Simulation summary

crystal; space group; functional; magnetization M [μB per atom]
tetragonal Na5La3O7; I-4m2, #119; r2SCAN+rVV10; 0.00